Computed values

At the G0W0 from r2SCAN (with r2SCAN's spin-orbit coupling added) level, HgZn2Te2Se (Cmc21) shows a minimum vertical band gap from one-shot GW with spin-orbit coupling of 1.37 eV and a calculated G0W0+SOC direct–fundamental gap difference of 0.00 eV.
According to G0W0 from r2SCAN (with r2SCAN's spin-orbit coupling added), ScSeS (P-1) has a minimum vertical band gap from one-shot GW with spin-orbit coupling of 1.98 eV and a calculated G0W0+SOC direct–fundamental gap difference of 0.04 eV.
At the G0W0 from r2SCAN level, monoclinic C6H8O2N3Cl (P2_1/c) shows a minimum vertical band gap from one-shot GW with spin-orbit coupling of 5.01 eV and a calculated G0W0+SOC direct–fundamental gap difference of 0.01 eV.